When palmierite-type Sr3(PO4)2 is calculated with DFT (r2SCAN), the effective hole mass parallel to the ab plane is 4.9 m0 and the c-axis hole mass mh,c is 1.7 m0.